Simulation summary

crystal, space group, case, functional, remark, result, measured
Ni2Si, "P-62m, #189", -, r²SCAN, -, density 7.51 g/cm³; energy above competing phases -42 meV/atom; cohesive energy 5.18 eV/atom; states at Fermi level 0.30 per eV per atom, "Ni2Si (orthorhombic, Pnma): density 7.23 g/cm³"
Sc3Zr3C2S4, R3m, -, r²SCAN, -, density 4.79 g/cm³; energy above competing phases 57 meV/atom; cohesive energy 6.38 eV/atom; states at Fermi level 0.57 per eV per atom, -
BaLiP7, "Ama2, #40", -, r²SCAN, -, volume 25 Å³/atom, -
TaHf2LuO8, "C2, #5", -, r²SCAN, -, calculated least direct gap 4.67 eV, -
RbTl4Br5, P3m1, -, r²SCAN, -, formation energy -1.1 eV/atom, -
BiRh4Mn3, "R-3m, #166", -, PBE, -, magnetic moment 1.7 μB/atom, -
Ru2GdP2, "I4/mmm, #139", -, r²SCAN, -, bulk modulus 162 GPa, -
TlNiCoSe2, P4/nmm, -, r²SCAN, -, formation energy -0.3 eV/atom, -
PdLaAs, "I4_1md, #109", -, r²SCAN, -, density 7.79 g/cm³; cohesive energy 4.99 eV/atom; states at Fermi level 0.39 per eV per atom, -
LuPb2SbO6, "R3, #146", -, r²SCAN, -, volume 14 Å³/atom, -
AlBeLa, "P-6m2, #187", -, r²SCAN, -, largest atomic moment 0.19 μB; magnetisation 0.14 T; size of the spin polarisation at Fermi level 17 %; lead of parallel spins over the best other order 55 meV per magnetic atom, -
MnTi, "Pm-3m, #221", -, r²SCAN, -, magnetic moment 0.5 μB/atom, -
NbMg2N3, "C2/m, #12", compare: structure, LDA against the same structure, -, energy in LDA above the lower structure in its try's report -25 meV per atom, -
Ru2Co3Br12, "P31m, #157", -, r2SCAN+U, the magnetic order is undecided, largest atomic moment 2.67 μB; magnetisation 0.17 T; size of the spin polarisation at Fermi level 100 %; lead of parallel spins over the best other order -1 meV per magnetic atom, -
MnCrO4H2, "Fdd2, #43", -, r2SCAN+U, -, formation energy -1.8 eV/atom, -
ScCu2YTe4, "Cmm2, #35", -, PBEsol, -, formation energy -0.8 eV/atom, -
Li2SrEuF6, R32, -, r²SCAN, -, calculated least direct gap 1.88 eV, -
BiBaLi, "P6_3/mmc, #194", -, HSE06 with spin-orbit coupling, -, excess of the least direct gap over the band gap by HSE06 with spin-orbit coupling 0.03 eV; narrowing of HSE06's band gap by spin-orbit coupling 0.61 eV, -
LiCaFeF6, P-31c, -, r²SCAN, the magnetic order is undecided, magnetic moment 0.0 μB/atom, -
PtTm2, "Pnma, #62", -, PBE, 4f levels left out, calculated band gap 0.0 eV, -
CsV3Bi4Se, P6/mmm, -, r²SCAN, the magnetic order is undecided, magnetic moment 0.1 μB/atom, -
NbNaB3H, "Cmcm, #63", -, r²SCAN, -, shear modulus 37 GPa; Young's modulus 90 GPa, -
Bi3La3CaTe, "P4/mmm, #123", -, r²SCAN, -, density 6.96 g/cm³; energy above competing phases 22 meV/atom; cohesive energy 4.32 eV/atom; states at Fermi level 0.022 per eV per atom, -
MnCoP, P-62m, -, r²SCAN, -, formation energy -0.6 eV/atom, -